Simulation summary

r2SCAN+rVV10 run on BaTiAs2O8 (P-3) (remark: doubtful) finished: electron effective mass = 2.38 m_e
r2SCAN+D3(BJ) run on thiophosphoryl trifluoride (PSF3) (#31), under an applied pressure of 8 GPa finished: electron effective mass = 0.72 m_e
HSE06+D3(BJ) run on C8H10Sb2 (#14) finished: electron effective mass = 0.64 m_e
PBEsol+D3 run on table salt (NaCl) (#160), biaxial ε∥ = -1.5%, (11-20) plane finished: electron effective mass = 0.48 m_e
mBEEF run on ordered MgSn0.75Ge0.25As2 (#1), under uniaxial strain of +1% in the [001] direction finished: electron effective mass = 0.11 m_e
HSE run on ordered Mg0.5Zn1.5BeTe3 (#156) (remark: doubtful) finished: electron effective mass = 0.39 m_e
rVV10 run on SnBrI (#62), ε_biax = +1.5% in the (001) plane, all other strains zero finished: electron effective mass = 0.42 m_e
r2SCAN+D3(BJ) run on CIN (#59) finished: electron effective mass = 1.14 m_e
GGA-PBEsol run on RbAgSiBr6 (#149) finished: electron effective mass = 0.69 m_e
AK13 run on Ca2GeP2 (#36) finished: electron effective mass = 0.39 m_e
GGA-PBEsol run on Rb2FeBr5 (#107) (remark: not the ground state; doubtful: the gap is so narrow that the bands may be inverted) finished: electron effective mass = 4.39 m_e
LDA run on SrSbVO5 (#2) finished: electron effective mass = 2.28 m_e
N12 run on Lu2ScAlO6 (#12), under uniaxial strain of -3% in the [010] direction finished: electron effective mass = 0.67 m_e
LDA run on ordered K0.5Li0.5NbSe3 (#146) finished: electron effective mass = 0.88 m_e
GGA-PBEsol run on ordered In0.2Ga0.2Al0.6Sb (#8), biaxial ε∥ = +1.6%, (001) plane finished: electron effective mass = 0.04 m_e
EV93 run on RbCdCl2Br (#123), under uniaxial strain of -1% in the [001] direction finished: electron effective mass = 0.26 m_e
HSEsol run on PbHgS2 (#11) finished: electron effective mass = 0.18 m_e
GGA-PBEsol run on ordered ScIn0.5Ga0.5O3 (#146), R3-ordered, unlike-pair fraction 67% finished: electron effective mass = 0.43 m_e
TM run on Sn2H2Cl4 (P21/c), at 1.5 GPa finished: electron effective mass = 1.28 m_e
GGA-PBEsol run on Rb2CaCl2I2 (I4/mmm) finished: electron effective mass = 0.33 m_e
GGA-PBEsol run on CsGaSe3 (#9), shear strain of +4.5% between the [100] and [010] directions finished: electron effective mass = 0.75 m_e
LAK run on H4Hg2N2BrCl (#25), biaxial ε∥ = -1.2%, (001) plane finished: electron effective mass = 0.49 m_e
HSE06+D3 run on nitrogen (N) (#15), under an applied pressure of 6 GPa finished: electron effective mass = 1.31 m_e
GGA-PBEsol run on ordered Sr0.5Ca0.5Y2O4 (#216), biaxial ε∥ = -0.8%, (001) plane finished: electron effective mass = 0.45 m_e